Simulation summary

Ti3Bi2Sb in Cmcm, orthorhombic, using the Hf3Bi2Sb cell parameters | r²SCAN | mean nearest-neighbour distance: 2.872 Å | ⟨d⟩ from the Ti site to its 9 NNs: 3.123 Å
Au2GaGe2 in Cmc2_1, orthorhombic, using the Au2GaSn2 cell parameters | PBEsol | near-Fermi-level density of states (DOS, window half-width ≈ 0.2 eV): 0.299 states/eV per atom | polycrystalline shear modulus in the Voigt-Reuss-Hill approximation: 18.78 GPa | Hill-averaged Young's modulus: 46.92 GPa | ν (Hill average): 0.249 | longitudinal sound speed in the polycrystalline material: 2.565 km s⁻¹ | transverse acoustic velocity vT in polycrystalline form: 1.483 km s⁻¹
AgSe2O5 in C2/c, monoclinic, -3% isotropic strain within the (001) plane | SevenNet-l3i5+D3(BJ) (machine-learned potential) | E_strained − E_unstrained: 4.024 meV per atom | average of the two in-plane principal stresses (tension taken as positive): -1.446 GPa
In3GaNSb3 in Pm | TASK | near-Fermi-level density of states (DOS, window half-width ≈ 0.2 eV): 0.083 states/eV per atom
Zr2CuAsP in P3m1, trigonal, under 5 GPa | PBEsol | computed band gap: 0.00 eV
Li2Ti7Nb6O30 in P3, trigonal, -4.5% [1-100] uniaxial strain, lateral dimensions fixed | PBEsol | computed Eg (direct): 2.587 eV
In2GaAlN4 in Amm2, orthorhombic | GFN1-xTB (tight binding) | V/N: 14.7 Å^3/atom
LaDyCu2Si2 in P-3m1, trigonal | SevenNet-0 (machine-learned potential) | elastic stiffness c44: 33.60 GPa | ν (Hill average): 0.342 | longitudinal sound speed in the polycrystalline material: 4.354 km s⁻¹ | transverse acoustic velocity vT in polycrystalline form: 2.136 km s⁻¹ | Debye temperature (elastic): 263.4 K